With PBE, we obtain for the (11$\bar{2}$0) face of Ga$_5$P$_2$As$_3$ in R3m, #160 (thickness t = 4.0 Å) a mean distance to the nearest neighbour of 2.365 Å, a distance between the film's outermost nuclei of 2.616 Å and a shortest distance between two atoms of 2.311 Å.
With PBEsol, we obtain for the (10-10) surface of Cu2GaAlO4 in P-3m1 (7.6 Å film) a mean distance to the nearest neighbour of 1.860 Å, a distance between the film's outermost nuclei of 6.888 Å and a shortest distance between two atoms of 1.827 Å.
Calculations on the (010) face of W$_2$GeSi$_3$ in Cmmm, #65 (thickness t = 7.9 Å) with PBEsol yield a mean distance to the nearest neighbour of 2.551 Å, a distance between the film's outermost nuclei of 7.122 Å and a shortest distance between two atoms of 2.472 Å.
With PBEsol, we obtain for the (11-20) surface of AuAg6 in R-3 (11.4 Å film) a mean distance to the nearest neighbour of 2.796 Å, a distance between the film's outermost nuclei of 10.50 Å and a shortest distance between two atoms of 2.724 Å.
Calculations on a slab cut parallel to the (010) plane of FeB$_4$ (ca. 8 Å thick, outermost boron exchanged for phosphorus) with PBEsol yield a mean distance to the nearest neighbour of 1.784 Å, a height between the outermost atoms of 8.149 Å and a distance from a replaced site to the nearest atom of the rest of the film of 1.933 Å.
With PBEsol, we obtain for the (010) face of LaSbO$_4$ in Pbcn, #60 (thickness t = 6.5 Å) a mean distance to the nearest neighbour of 2.014 Å, a distance between the film's outermost nuclei of 4.452 Å and a shortest distance between two atoms of 1.920 Å.
With PBEsol, we obtain for the (001) face of TiW$_2$ in Fmmm, #69 (thickness t = 6.7 Å) a mean distance to the nearest neighbour of 2.678 Å, a distance between the film's outermost nuclei of 4.340 Å and a shortest distance between two atoms of 2.678 Å.
Calculations on an ultrathin sheet of Hf$_2$ZrTi$_2$S$_{10}$ in C2, #5 (2 layers thick) with PBE+D3(BJ) yield a mean distance to the nearest neighbour of 2.459 Å, a height between the outermost atoms of 8.603 Å and a mean spacing of the layers of 5.690 Å.
Calculations on an ultrathin sheet of SnGePCl in Pmn2$_1$, #31 (2 layers thick) with rev-vdW-DF2 yield a mean distance to the nearest neighbour of 2.525 Å, a height between the outermost atoms of 18.96 Å and a mean spacing of the layers of 10.56 Å.
With PBE, we obtain for the (11-20) surface of CuPt-ordered InAlP2 in R3m (6.1 Å film) a mean distance to the nearest neighbour of 2.404 Å, a distance between the film's outermost nuclei of 4.655 Å and a shortest distance between two atoms of 2.340 Å.
With LDA, we obtain for the (11$\bar{2}$0) face of Au$_2$AgSn in P$\bar{6}$m2, #187 (thickness t = 8.3 Å) a mean distance to the nearest neighbour of 2.707 Å, a distance between the film's outermost nuclei of 7.294 Å and a shortest distance between two atoms of 2.688 Å.
Calculations on the (11-20) surface of CuPt-ordered GaAlAs2 in R3m (4.0 Å film) with LDA yield a mean distance to the nearest neighbour of 2.380 Å, a distance between the film's outermost nuclei of 2.483 Å and a shortest distance between two atoms of 2.379 Å.